Calculated properties

According to r²SCAN+D3(BJ), monoclinic MoReS2Te2 in Cm, No. 8 has a lattice parameter a of 27.30 Å, a lattice parameter b of 3.264 Å, a c of 5.909 Å, a calculated density of 7.739 g/cm³, an avg. NN distance rNN of 2.491 Å and an angle between the a and c axes of the conventional cell of 101.4 degrees.
According to PBEsol, monoclinic copper germanate(010) surface in P2_1/c, No. 14 (13.5 Å film) has an electron work function of 6.45 eV.
According to r²SCAN, lead on the iridium site in orthorhombic Ti3IrO in Cmcm, No. 63 (1 in 6) has a mean density of states in a window of roughly ±0.4 eV centred on EF of 0.684 states/eV per atom.
According to r²SCAN+D4, a neutral vacant cesium site in tetragonal Cs2SeF2Cl4 in I4/mmm, No. 139 (36-atom cell, from the pure elements) has a formation energy of 5.57 eV.
At the r²SCAN level, HgZn2S3 in Pmm2 shows a lattice parameter a of 3.907 Å, a lattice parameter b of 11.81 Å and a c of 5.595 Å.
At the r²SCAN+SOC level, Zr5Si3N in P-31m shows a mean density of states in a window of roughly ±0.4 eV centred on EF of 0.412 states/eV per atom.
According to PBEsol, aluminum on the manganese site in trigonal PbMn2O6 in P-31m, No. 162 (1 in 6) (remark: not the ground state) has a lattice parameter a of 4.917 Å, a c of 4.580 Å, a ⟨dNN⟩ (dopant site, 6-fold coordination) of 1.881 Å and a relative change in volume per atom of -1.416 %.
According to HSE06, tetragonal CaRhCoP2(100) surface in I-4m2, No. 119 (7.8 Å film) has a computed energy gap of 0.00 eV.